GGA-PBE run on AgPbN [P63mc] finished: ρ = 9.870 g cm⁻³, mean nearest-neighbour distance = 2.421 angstrom, a-axis lattice constant = 3.476 angstrom, c-axis lattice parameter = 10.58 angstrom, ⟨d⟩ from the Pb site to its 3 NNs = 2.334 angstrom